Crystal	Case	Theory	Remark	Quadrupole coupling C_Q of ¹⁷O [MHz]	Field-gradient asymmetry η
amorphous In-Zn oxide (In:Zn = 2:1)	O atom (bonded to 3 In and 1 Zn at 2.04 to 2.24 Å), defect-free, quenched sample 1	r2SCAN meta-GGA	such values missed their lab check; a learned potential made the glass	2.87	0.07